Crystal, Symmetry, System, Theory, Remark, Result
pristine Ru(0001), -, "reaction HfCl4 → HfCl3* + Cl* at a full inhibitor layer of butanethiol (bound by BuSH → C4H9S* + ½ H2; 5.7 per nm²), less one molecule per cell,, A = 1.57 nm², P = 10 Pa", transition-state theory on rev-vdW-DF2//r2SCAN+rVV10, "not checked against measurements; from a constrained structure, not a true saddle; the product can fall back, so it assumes a further step that takes 1 s; the top may be a constrained point on the way into the layer; with estimated vibrations", "log10 of the net rate per site in s⁻¹, ignoring competing reactions (150 °C) -6.3; log10 of the net rate per site in s⁻¹, ignoring competing reactions (250 °C) -6.5; log10 of the net rate per site in s⁻¹, ignoring competing reactions (350 °C) -7.5"
amorphous InGaZnO4 (cooled at 270 K/ps), -, "O atom (bonded to 1 In, 1 Ga and 2 Zn; 3.86 Å from the defect) at interstitial H (charge -1; as H on metal; nearest metals Zn at 1.6 Å, In at 1.8 Å, Ga at 2.5 Å, Zn at 3.0 Å and In at 3.2 Å)", LAK on r2SCAN geometries, such values missed their lab check; a learned potential made the glass; usually not the lowest form at this charge, quadrupole coupling C_Q of ¹⁷O -2.07 MHz
gaseous Zr(NMe2)4(NH3), -, -, PBE0-D3(BJ), -, shortest Zr-N distance (centre to ligand) 2.065 Å; longest Zr-N distance (centre to ligand) 2.551 Å; intrinsic atomic orbital charge on the central Zr 1.39 e; Bader charge on the central Zr 2.43 e
"ZrO₂, tetragonal, S.G. P42/nmc, cation sites 3.12% Ga and 3.12% Ta", -, "0 GPa, Zr₃₀GaTaO₆₄ quasirandom supercell, single configuration", LDA, not checked against measurements, shortest edge of the pseudocubic cell 5.022 Å; middle edge of the pseudocubic cell 5.028 Å; longest edge of the pseudocubic cell 5.110 Å
decomposition of surface-bound CH₃N(CH₂)CH₃ to surface-bound CH₃N(CH)CH₃ and hydrogen adatom on Rh(111), -, -, rev-vdW-DF2, not checked against measurements, reaction energy (each species adsorbed separately) -0.20 eV
amorphous oxide with a metal composition of In:Ga:Zn = 1:4:1, -, "O atom (neighbours Ga at 1.91 Å (which has 4 O), Zn at 1.99 Å (5 O), Ga at 2.02 Å (5 O), Zn at 2.14 Å (4 O); 2.33 Å from the defect) at an O vacancy holding two H (charge +1; as two H on metals; the missing O was bonded to 3 Ga and 1 Zn; nearest metals Ga at 1.8 Å, Ga at 2.0 Å, Ga at 2.4 Å, Zn at 2.5 Å and Ga at 3.5 Å)", r²SCAN, a learned potential made the glass; the structure isn't a minimum in HSE06; this form is never the stable one in HSE06, isotropic ¹⁷O hyperfine coupling -53.6 MHz; principal ¹⁷O hyperfine value (smallest in size) -33.4 MHz; principal ¹⁷O hyperfine value (middle in size) -33.6 MHz; principal ¹⁷O hyperfine value (largest in size) -93.9 MHz
Mo(110)-(2×1) with 0.5 ML of O in threefold hollow sites, -, "surface Mo atom (bonded to O and 10 Mo, and to O of the adsorbate; 1.1 Å below the adsorbate-free surface's top heavy atom) beside intact adsorbed EtCOOH, θ = 0.89 nm⁻²", RPBE ΔSCF on r2SCAN+rVV10 geometries, "its lab check passed, but had no case like this", "core-level Mo 3d5/2 binding energy (from the Fermi level, calibrated to one measured line) 228.15 eV; core-level Mo 3d5/2 binding-energy shift (relative to the substrate's own line) 0.25 eV"
wurtzite BeO with Mg on 4.17% of the cation sites, -, "stress-free, one quasi-random Be46Mg2O48 cell", r²SCAN, not checked against measurements, longitudinal sound speed along c at open circuit 12.34 km/s
WSi2, I4/mmm, "free-standing 1.26 nm diameter [100] nanowire, 30 atoms per repeat, as W10Si20", r²SCAN, not checked against measurements, excess energy over the bulk crystal (0 K) 0.690 eV/atom; excess energy per nominal surface area (0 K) 2.60 J/m²
the reaction Ir(EtCp)(CO)2* → Ir(EtCp)(CO)* + CO* on Ir(111), -, -, optB88-vdW//rev-vdW-DF2, the same calculation in rev-vdW-DF2 missed its lab check, activation barrier from the adsorbed reactant 0.15 eV; energy of the transition state relative to the gas-phase reactant -3.43 eV
amorphous oxide with a metal composition of In:Ga:Zn = 3:1:1, -, "O atom (bonded to 2 In and 1 Ga; 2.74 Å from the defect) at an O vacancy holding one H (charge +1; as H on metal; the missing O was bonded to 3 In and 1 Ga; nearest metals Ga at 2.0 Å, In at 2.3 Å, In at 2.4 Å, In at 2.5 Å and In at 2.9 Å)", HSE06 on r2SCAN geometries, such values missed their lab check; a learned potential made the glass, quadrupole coupling C_Q of ¹⁷O 3.87 MHz
pair of neutral He and Mo atoms in vacuum, -, "lowest electronic state found, interaction energy divided by the bare nuclear Coulomb repulsion", scalar-relativistic r2SCAN, not checked against measurements, screening function (2.2 Å apart) 0.000692; screening function (2.4 Å apart) 0.000472; screening function (2.6 Å apart) 0.000322; screening function (2.8 Å apart) 0.000217; screening function (3 Å apart) 0.000143
antipolar orthorhombic (Pbca) Hf0.5Zr0.5O2 with Sc on 6.25% of the cation sites and compensating vacancies on 1.56% of the O sites, -, "clamped to the polar phase's (111) plane at 0% biaxial strain, in its own lowest orientation, one quasi-random Hf15Zr15Sc2O63 cell", PBEsol, not checked against measurements, energy relative to the polar Pca21 film -11.2 meV per formula unit
Si₃₆F₈O₆₈ model of FSG (SiOF) containing 7 atom % F, -, "one Xe atom, diffusion bottleneck in one simulation cell, ring of 10 Si + 10 O, center 1.17 Å from the nearest unperturbed host atom, closest contact d(Xe–F) = 2.80 Å", transition-state theory on r2SCAN+rVV10, not checked against measurements; the glass is a bond-switching model; uncertain by an order of magnitude or more; a real film may be far more permeable, "log10 of the permeability in mol/(m s Pa) (that cell's, dilute gas, 25 °C) -45.2; log10 of the permeability in mol/(m s Pa) (that cell's, dilute gas, 200 °C) -33.8; log10 of the permeability in mol/(m s Pa) (that cell's, dilute gas, 400 °C) -27.9; log10 of the permeability in mol/(m s Pa) (that cell's, dilute gas, 900 °C) -22.0"
Ru(0001)/β-Si₃N₄(0001) CSL heterointerface containing Mo, -, "A = 1.58 nm² per solute, coincidence lattice of 25:3 surface meshes, azimuthal rotation 30°, Si₃N₄ strained by 2.6% and 2.6%", r²SCAN, "not checked against measurements; an idealized interface, with no sites tried inside the Si3N4; may not be fully relaxed", free-surface segregation energy from a substitutional site in bulk Ru (negative if bound) (solute on the Ru fracture surface) -0.44 eV
2H-molybdenum(IV) sulfide, No. 194, B-on-S substitution, HSE06, may be too deep, transition level above valence band (0/-1) 0.10 eV; transition level below conduction band (0/-1) 1.34 eV